Computed values

Crystal	Symmetry	Method	Result
rhombohedral HfTaC2	R-3m	DFT-PBEsol	computed band gap 0.00 eV
KAuBr2	Pa-3	DFT-r2SCAN	bulk modulus 10 GPa
K3ZrBBr10	R3c	DFT-r2SCAN	energy of formation -1.52 eV/atom
rock salt ScC	Fm-3m	DFT-r2SCAN	energy of formation -0.25 eV/atom